## amorphous mixed oxide of indium, gallium and zinc in the atomic proportions 3:1:1, O atom (bonded to 3 In and 1 Ga; 3.62 Å from the defect) at interstitial H (charge -1; as a hydroxyl; nearest metals In at 2.5 Å, Zn at 2.7 Å, In at 2.7 Å, In at 2.8 Å and Zn at 3.1 Å)
HSE06 on r2SCAN geometries results
remark: such values missed their lab check; a learned potential made the glass; it may ionize in a larger cell; metals trap two of the electrons, and in HSE06 such forms are almost never as stable as charge +1
nuclear quadrupole coupling constant C_Q of ¹⁷O: -3.73 MHz

## amorphous InGaZnO4 generated with a cooling rate of 3 K/ps, O atom (bonded to 1 In, 1 Ga and 2 Zn; 3.04 Å from the defect) at an O vacancy (charge +2; the missing O was bonded to 2 In, 1 Ga and 1 Zn; nearest metals In at 2.4 Å, In at 2.5 Å, Zn at 2.5 Å, Ga at 2.9 Å and Ga at 3.4 Å)
DFT (r2SCAN) results
remark: such values missed their lab check; a learned potential made the glass
nuclear quadrupole coupling constant C_Q of ¹⁷O: 4.06 MHz
quadrupolar asymmetry: 0.33

## amorphous mixed oxide of indium, gallium and zinc in the atomic proportions 1:3:6, O atom (bonded to 2 Ga and 1 Zn; 3.09 Å from the defect) at an O vacancy holding two H (charge 0; as two H on metals; the missing O was bonded to 1 Ga and 3 Zn; nearest metals Zn at 2.0 Å, Zn at 2.1 Å, Ga at 2.6 Å, Zn at 2.8 Å and Zn at 3.3 Å)
HSE06 on r2SCAN geometries results
remark: such values missed their lab check; a learned potential made the glass
nuclear quadrupole coupling constant C_Q of ¹⁷O: 5.07 MHz